Computed values

Within DFT-r2SCAN, an O atom (bonded to 2 Ga and 2 Zn; 2.67 Å from the defect) at an O vacancy holding one H (charge +1; as H on metal; the missing O was bonded to 3 Ga and 1 Zn; nearest metals Ga at 1.8 Å, Ga at 2.2 Å, Ga at 2.3 Å, Zn at 2.3 Å and Ga at 2.9 Å) in non-crystalline In–Ga–Zn oxide with [In]:[Ga]:[Zn] = 1:3:2 (remark: such values missed their lab check; a learned potential made the glass) is found to have a quadrupole coupling C_Q of ¹⁷O of 2.78 MHz and a field-gradient asymmetry η of 0.69.
CaRh2Ge2 (space group I4/mmm) was studied in DFT-r2SCAN (remark: not checked against measurements), where its share of the projected density of states at the Fermi level (Ge s orbitals) equals 5 %, its share of the projected density of states at the Fermi level (Ge p orbitals) equals 35 % and its share of the projected density of states at the Fermi level (Ge d orbitals) equals 1 %.
the dissociation of Ru(cyclo[CCHCHCHCH])* into Ru* and cyclo[CCHCHCHCH]* on the Al-terminated RuAl(100) surface was studied in RPBE//rev-vdW-DF2 (remark: DFT didn't follow the whole path), where its activation barrier from the adsorbed reactant equals 1.25 eV.
Within r2SCAN+rVV10, the band of the wag of SiH2 bonded to Cl and Si (one mode per cell) at the reacting site after the step SiH2Cl2(g) → SiH2Cl* + Cl* (at the two atoms of one dimer (bare Si and bare Si)) on Si(001)-2×1 with all other surface sites capped by H (2.4 nm² supercell) (remark: not checked against measurements; this method's intensities are noisy on Si and Ge, and weak ones by twofold or more; the product may have lower forms) is found to have an infrared intensity (per cell, field normal to the surface) of 100 km/mol.
Within transition-state theory on HSE06-D3(BJ)//r2SCAN+rVV10, the reaction Hf(NMe2)4 → HfC8H24N4(H)* (in which the surface's O-H bond parts, with what it took from the surface in brackets; Hf(NMe2)4 = tetrakis(dimethylamido)hafnium) at a full inhibitor layer of butylamine (bound by BuNH2 + OH* → C4H10N* + H2O; 4.2 per nm²), less one molecule per cell, on amorphous HfO2 film surface with an areal OH density of 6.7/nm² (1.19 nm² supercell, gas pressure 10 Pa) (remark: not checked against measurements; from a constrained structure, not a true saddle; one patch of a glass that a learned potential made; the top may be a constrained point on the way into the layer; with estimated vibrations) is found to have a log10 of the rate constant of the reaction from the adsorbed state in s⁻¹ (250 °C) of -1.2.
a single Ru adatom on Mo(110) with Ti in a quarter of its top layer was studied in DFT-PBEsol (remark: not checked against measurements; the added element's arrangement is assumed), where its hopping diffusion barrier in the easiest direction equals 0.842 eV.
La-doped wurtzite Al0.75Sc0.25N with La on 16.7% of cation sites (biaxially strained (-1%) (0001) film, single Al28Sc12La8N48 SQS, coherent polarization reversal through the layered hexagonal phase) was studied in HSE06 on r2SCAN+rVV10 geometries, where its calculated band gap (at the transition state) equals 2.8 eV.
Within RPBE//rev-vdW-DF2, CH3CN adsorbed on CoSi(100) exposing both Co and Si atoms (remark: the same calculation in rev-vdW-DF2 missed its lab check) is found to have an adsorption energy (negative if bound) of -0.58 eV and a formation energy (against CH4(g), NH3(g) and H2(g)) of 2.91 eV.
Within harmonic transition-state theory on RPBE//rev-vdW-DF2, the reaction dmbd* + O* → CH3C(CH)C(CH2)CH3* + OH* on Ru(10-11) (dmbd: 2,3-dimethylbutadiene) is found to have a log10 of the forward rate constant in s⁻¹ (200 °C, per site at unit coverages) of 1.3, a log10 of the forward rate constant in s⁻¹ (300 °C, per site at unit coverages) of 3.4, a log10 of the forward rate constant in s⁻¹ (400 °C, per site at unit coverages) of 5.0 and a log10 of the backward rate constant in s⁻¹ (300 °C, per site at unit coverages) of 5.6.
An S atom (bonded to 3 Cu of the surface) of reacted COS (split into CO (on Cu) and S (on Cu)) on clean Cu(111) (areal coverage of 1.14 per square nanometer) was studied in PBEsol ΔSCF on r2SCAN+rVV10 geometries (remark: not checked against measurements; other products may be lower), where its core-level S 2p3/2 binding-energy shift (relative to S bonded to C in gaseous COS, after adding the adsorbate-free surface's work function) equals -4.94 eV.
A Ga atom (with a share of the trapped electrons; neighbours O at 1.77, 1.89, 1.90 and 1.92 Å; nearest metal Ga at 2.70 Å; 2.16 Å from the defect) at an O vacancy (charge 0; the missing O was bonded to 1 In, 2 Ga and 1 Zn; nearest metals Ga at 1.6 Å, In at 2.1 Å, Ga at 2.2 Å, Zn at 2.5 Å and Ga at 2.9 Å) in amorphous InGaZnO4 of low density (4.75 g/cm³) was studied in HSE06 ΔSCF on r2SCAN geometries (remark: not checked against measurements; a learned potential made the glass), where its core-level Ga 2p binding-energy shift (relative to its element's mean in the defect-free film) equals -0.41 eV.
Within DFT-PBEsol, Pt (space group #225) ((111)[1-10] shear loading, all other σ_ij = 0) (remark: not checked against measurements; sensitive to the electronic smearing) is found to have an engineering shear strain at the peak stress of 5.6 %.
the gas-phase reaction Zn(C2H5)(dmap) → Zn(C2H5)(CH3) + CH3N(CH3)CH2CHO (dmap: 1-dimethylamino-2-propoxide) was studied in optB88-vdW//PBE0-D3(BJ) (remark: not checked against measurements), where its reaction enthalpy at 298 K equals 143.5 kJ/mol.
gaseous Ta(CF3)Cl4 (name: tetrachloro(trifluoromethyl)tantalum) was studied in ωB97M-V//ωB97X-D3(BJ), where its Ta 5d share of the extra electron's orbital in the relaxed anion equals 71 %, its Cl 3p share of the extra electron's orbital in the relaxed anion equals 21 %, its share of the extra electron's orbital in the relaxed anion that lies outside the free atoms' occupied shells equals 6 % and its root-mean-square radius of the extra electron's orbital in the relaxed anion equals 1.6 Å.
Within rev-vdW-DF2, Rh–hfac bond cleavage on Rh(211) (Rh(hfac)(CO)* → Rh(CO)* + hfac*) (hfac: hexafluoroacetylacetonate) (remark: this method missed its lab check) is found to have an activation barrier from the adsorbed reactant of 0.83 eV.
a 2-atom Co cluster on monolayer h-BN (lowest form found, unreacted with the surface) was studied in DFT-PBEsol (remark: the same calculation in r2SCAN+rVV10 missed its lab check), where its binding energy per atom against isolated adatoms (positive if bound) equals 1.27 eV, its energy to detach one atom as an isolated adatom equals 2.54 eV, its energy per atom relative to the bulk metal equals 3.65 eV and its binding energy per atom against free atoms (positive if bound) equals 2.17 eV.
Within a collision-limit estimate on ωB97M(2)//PBE0-D3(BJ) with Lindemann falloff, the gas-phase reaction Ru(dmpd)2 → Ru(dmpd) + dmpd (dmpd: 2,4-dimethylpentadienyl) (remark: not checked against measurements; far from the other functionals) is found to have a log10 of an upper bound on the rate constant in s⁻¹ (300 °C, in 100 Pa of N2) of -23.8.
gas-phase negative ion formation via e⁻ + ReI4 → ReI3⁻ + I was studied in PBE0-D3(BJ)//ωB97X-D3(BJ) (remark: not checked against measurements), where its thermochemical threshold energy at 0 K equals -0.56 eV.
Within PBE0-D3(BJ)//ωB97X-D3(BJ), the gas-phase dissociative ionization e⁻ + Hf(NH2)4 → Hf(NH2)3⁺ + NH2 + 2 e⁻ (remark: not checked against measurements) is found to have a thermochemical threshold energy at 0 K of 10.21 eV.
Within DFT-r2SCAN, an O atom (bonded to 2 In and 2 Zn; 3.21 Å from the defect) at interstitial H (charge +1; as a hydroxyl; nearest metals Ga at 2.4 Å, In at 2.5 Å, Zn at 2.6 Å, In at 2.6 Å and Zn at 3.0 Å) in amorphous In-Ga-Zn oxide (In:Ga:Zn = 2:1:1) (remark: not checked against measurements; a learned potential made the glass; without the cell's charged background, about 0.2 eV higher per unit of positive charge; with the core hole its sign may differ) is found to have an initial-state O 1s binding-energy shift (relative to its element's mean in the defect-free film) of 0.48 eV and an initial-state O 1s binding-energy shift (relative to the same atom without the defect) of -0.07 eV.
A phosphorus-on-indium substitution (P_In) in bixbyite In2O3 (Wyckoff 24d, CN = 6 (O), d_avg = 2.19 Å) was studied in r2SCAN with HSE06 band edges + a hydrogenic model with r2SCAN's band mass (remark: the host's gap may be too narrow), where its transition level above valence band (+2/+1) equals 2.50 eV, its transition level below conduction band (+2/+1) equals 0.10 eV, its transition level above valence band (+1/0) equals 2.58 eV and its transition level below conduction band (+1/0) equals 0.03 eV.
Within LAK + defect scattering theory, a carbon-on-silicon substitution (C_Si) in Si3W5 (space group #140) (silicon site, Wyckoff 4a) (remark: not checked against measurements; may not be converged with the cell's size; spin-orbit coupling would change it) is found to have a residual resistivity in the dilute limit (averaged over directions) of 39.9 μΩ cm per at.%.
CH3C(O)CHCCH2 adsorbed on Al3Sc(111) exposing both Al and Sc atoms was studied in detailed balance with unit sticking on RPBE//rev-vdW-DF2 (remark: the same calculation in rev-vdW-DF2 missed its lab check on binding energies), where its log10 of the desorption rate constant in s⁻¹ (200 °C) equals 1.0, its log10 of the desorption rate constant in s⁻¹ (300 °C) equals 4.2 and its log10 of the desorption rate constant in s⁻¹ (400 °C) equals 6.4.
a pair of neutral K and Ca atoms in vacuum (lowest-energy state found, with respect to the isolated atoms) was studied in scalar-relativistic r2SCAN (remark: not checked against measurements), where its interaction energy (0.5 Å apart) equals 863.1 eV, its interaction energy (0.6 Å apart) equals 526.7 eV, its interaction energy (0.7 Å apart) equals 338.2 eV, its interaction energy (0.8 Å apart) equals 213.4 eV, its interaction energy (0.9 Å apart) equals 136.7 eV and its interaction energy (1 Å apart) equals 93.29 eV.